Calculated properties

an isolated pair of neutral Si and Ru atoms (lowest electronic state found, head-on collision, by centre-of-mass energy) was studied in scalar-relativistic ωB97M-V (remark: not checked against measurements), where its distance of closest approach (at 1 eV) equals 1.612 Å, its distance of closest approach (at 3 eV) equals 1.550 Å, its distance of closest approach (at 10 eV) equals 1.413 Å, its distance of closest approach (at 30 eV) equals 1.229 Å, its distance of closest approach (at 100 eV) equals 0.994 Å and its distance of closest approach (at 300 eV) equals 0.762 Å. Within LDA on r2SCAN+rVV10 geometries, a freestanding Hf0.5Zr0.5O2 membrane with (010) faces and 6 cation layers, derived from the antipolar orthorhombic Pbca polymorph (indexed on a 10.0 × 5.2 × 5.1 Å cell, Hf and Zr in alternate planes, in-plane lattice relaxed, with areas as cut, bare) (remark: not checked against measurements) is found to have a surface energy (mean of both faces) of 1.95 J/m2, an energy relative to the bulk monoclinic (P21/c) phase of 540.9 meV per cation, an energy of the crystal that it was cut from relative to the bulk monoclinic (P21/c) phase of 26.8 meV per cation and a magnitude of the difference between its faces' vacuum levels of 0.76 eV. ZrCl4 adsorbed on a full inhibitor layer of butanethiol (bound by BuSH → C4H9S* + ½ H2; 5.6 per nm²) on bare TiN(100) (1.78 nm² cell) was studied in r2SCAN+rVV10 (remark: the reference layer relaxed to a lower form), where its shortest distance from the molecule's Zr to an inhibitor's H equals 2.93 Å, its height of the precursor's Zr above the undisturbed layer's top heavy atom equals 3.4 Å and its net Bader charge of the adsorbed molecule equals 0.00 e. The substitutional Si-S pair (both on Cu sites) in cubic Cu (space group Fm-3m) (108-site supercell) was studied in RPBE on rescaled r2SCAN geometries (remark: the same calculation in r2SCAN missed its lab check on indium's pairs in Cu and Ag), where its binding energy (of the most stable configuration found, positive if they attract) equals 0.055 eV. the gas-phase reaction SiH4 + H2S → SiH3(SH) + H2 was studied in r2SCAN-D4//PBE0-D3(BJ) (remark: not checked against measurements; the barrier from the reactants' complex may be much higher), where its activation enthalpy at 298 K (one step, from separated reactants) equals 177.1 kJ/mol. the gas-phase reaction MgCl(NiPr2) → MgCl + NiPr2 was studied in PBE0-D3(BJ) (remark: not checked against measurements), where its bond dissociation enthalpy at 298 K equals 281.0 kJ/mol and its reaction entropy at 298 K and 1 bar equals 163 J/(mol K). Within r2SCAN+rVV10, TiBr4 adsorbed on α-quartz SiO2(0001) with 9.7 geminal silanols per nm² (coverage 0.70 per nm², intact) is found to have a shortest bond from adsorbate Ti to surface O of 2.28 Å, a shortest hydrogen bond (O-H···Br, from the surface's H to the acceptor) of 2.54 Å and a largest change in Br-Ti bond length on adsorption of 0.062 Å. Within HSE06 on r2SCAN+rVV10 geometries, a monoclinic (P21/c) ZrO2 supercell with 6.25 Sr atoms per 100 cation sites and 3.12 compensating vacancies per 100 O sites, with the dopants filling consecutive cation planes stacked along [001] of the polar phase (stress-free, Zr30Sr2O62 cell) (remark: not checked against measurements) is found to have a calculated band gap (counting any defect levels) of 5.25 eV. Within transition-state theory on rev-vdW-DF2//r2SCAN+rVV10, the reaction [C4H7O]* + Ru(EtCp)(dmpd) → dmpd* + [C4H7O]Ru(EtCp)* (Ru(EtCp)(dmpd) = (2,4-dimethylpentadienyl)(ethylcyclopentadienyl)ruthenium) at a full inhibitor layer of butanal (bound by butanal → C4H7O* + ½ H2; 3.8 per nm²) on bare Ru(0001) (1.57 nm² cell, gas at 10 Pa) (remark: not checked against measurements; from a constrained structure, not a true saddle; the final products' energy is unknown; with estimated vibrations) is found to have a log10 of the net rate per site in s⁻¹, ignoring competing reactions (150 °C) of -57.1, a log10 of the net rate per site in s⁻¹, ignoring competing reactions (250 °C) of -46.4 and a log10 of the net rate per site in s⁻¹, ignoring competing reactions (350 °C) of -39.1. Within r2SCAN + T-matrix and Boltzmann transport, V_Al in zinc-blende AlP (charge -3, no free-carrier scattering, 1e20 defects/cm³) (remark: this method missed its lab check on dopants that give free carriers; the defect's scattering is probably a little low; the change in the bonds probably reaches beyond the atoms calculated; a lower structure may have been missed; this charge state may not be the stable one) is found to have a reduction of the lattice thermal conductivity at 300 K of 58 % and an added thermal resistivity at 300 K of 13 m K/kW. a regular O atom near the interface of amorphous HfO2 on amorphous In2O3 (2.6 Å into the amorphous In2O3 from interface 2, total charge +1, reaction: O-H → H on another O, sought towards the channel's middle) was studied in r2SCAN + harmonic transition-state theory (remark: one path at one site in one model; the end differs between HSE06 and r2SCAN; only H's modes are counted; no tunnelling; not checked against measurements), where its kinetic isotope effect on the reverse rate, hydrogen over deuterium (at 125 °C) equals 3.6 and its kinetic isotope effect on the reverse rate, hydrogen over deuterium (at 400 °C) equals 2.3. Al in place of Hf paired with a vacancy of O at the 180° domain wall on (100) in polar orthorhombic (Pca21) HfO2 (with the tetragonal pattern reversed and the polar layers in register, charge +1, defect at (0, 0, 0) and (-0.25, -0.25, 0.25) of the non-polar parent's cell, 3-fold O site, one defect per 51 Å² of wall) was studied in LDA on r2SCAN+rVV10 geometries (remark: not checked against measurements; the wall slides freely from some places; uncorrected for its images' field, which can attract the wall), where its binding energy to the wall (positive if they attract) equals 0.765 eV. Within LAK, a Ti vacancy in a stack of monoclinic HfO2(010) between TiN(001) electrodes with 3.7 more O per nm² (4.2 Å inside the electrode from interface 1, at a site bonded to 6 N, 9.4×10¹³ per cm²) (remark: one site in one model; not checked against measurements) is found to have a formation energy at the electrode's Fermi level (against hcp Ti) of 2.25 eV. the reaction Ir(CH2CHCHCH2)(Cp)* + O* → Ir(cyclo[CCHCHCHCH])(CH2CHCHCH2)* + OH* on Ir(211) was studied in optB88-vdW//rev-vdW-DF2 (remark: this method puts whole depositions too far uphill), where its reaction energy (each species adsorbed separately) equals -1.53 eV. N2H4(a) → NH2NH(a) + H(a) on the Mo(111) facet was studied in harmonic transition-state theory on rev-vdW-DF2 (remark: this method missed its lab check on barriers), where its log10 of the forward rate constant in s⁻¹ (200 °C) equals 9.6, its log10 of the forward rate constant in s⁻¹ (300 °C) equals 10.2, its log10 of the forward rate constant in s⁻¹ (400 °C) equals 10.6, its log10 of the backward rate constant in s⁻¹ (300 °C, per site at unit coverages) equals -1.1 and its log10 of the reaction probability per collision from the gas (300 °C) equals 0.0. Ag on Si's site in diamond cubic Si (space group Fd-3m) (charge 0, spin 1/2, about Cs symmetry, nucleus: Si with 3 Si at 2.33 to 2.35 Å and 1 Ag at 2.47 Å, with the most spin, mean of 2 alike) was studied in DD-PBE0 on HSE06 geometries (remark: not the lowest state that a search found; not HSE06's ground state; may be spin-contaminated; sensitive to the k-mesh; rough, as it's sensitive to the k-mesh; the isotropic part lacks core polarization), where its isotropic ²⁹Si hyperfine coupling a equals -93.9 MHz and its axial ²⁹Si hyperfine coupling b (A∥ = a + 2b) equals -28.3 MHz. the gas-phase ion-pair dissociation e⁻ + P(O)H → PO⁺ + H⁻ + e⁻ was studied in CCSD(T)//ωB97X-D3(BJ) (remark: not checked against measurements), where its thermochemical threshold energy at 0 K equals 10.43 eV. A Ga atom (bonded to 4 O; 4.00 Å from the defect) at an O vacancy (charge 0; the missing O was bonded to 3 Ga; nearest metals Ga at 1.2 Å, Ga at 1.9 Å, Ga at 2.5 Å, Ga at 3.3 Å and Ga at 3.4 Å) in amorphous Ga2O3 (a-Ga2O3) was studied in HSE06 on r2SCAN geometries (remark: such values missed their lab check; a learned potential made the glass; includes a lasting rearrangement of the glass), where its quadrupole coupling C_Q of ⁷¹Ga equals -20.1 MHz. Within ωB97M-V/SMD//B3LYP-D4, Si-Si cleavage by F⁻(aq) in SiGe modeled as the SiH2(OH)-Si(SiH3)2GeH3 cluster (3 further explicit waters, etchant at 1 mol/L, associative path) (remark: this method missed its lab check) is found to have a Gibbs energy barrier at 25 °C (largest rise from the reactants or any minimum reached first) of 33.5 kJ/mol, a log10 of the Eyring rate per bond in s⁻¹ (25 °C, 1 mol/L of etchant) of 6.9 and a log10 of the second-order Eyring rate constant per bond in L mol⁻¹ s⁻¹ (25 °C, dilute limit) of 6.9. Within CCSD(T)//PBE0-D3(BJ), the gas-phase reaction InCl2(OMe) → InHCl2 + HCHO (remark: not checked against measurements) is found to have an activation enthalpy at 298 K (one step) of 140.0 kJ/mol. Al on W's site in W (space group Im-3m) was studied in RPBE on r2SCAN geometries (remark: not checked against measurements), where its solution energy (against bulk Al) equals 0.01 eV. Within RPBE//rev-vdW-DF2, COOH on the Al/Co-terminated (110) surface of CoAl (remark: the same calculation in rev-vdW-DF2 missed its lab check) is found to have a formation energy (against H2O(g), CH4(g) and H2(g)) of 1.80 eV. the gas-phase dissociation CF2=CH⁺ → CF2C⁺ + H (parent molecule: 2,2-difluorovinyl radical) was studied in ωB97M-V//ωB97X-D3(BJ) (remark: not checked against measurements; a ground state's spin is unsure), where its dissociation energy at 0 K equals 4.87 eV. SiF2 adsorbed on the Si-terminated (112) surface of tetragonal MoSi2 was studied in optB88-vdW//rev-vdW-DF2 (remark: the same calculation in rev-vdW-DF2 missed its lab check), where its adsorption energy (negative if bound) equals -1.76 eV and its formation energy (against HF(g), SiH4(g) and H2(g)) equals -2.96 eV.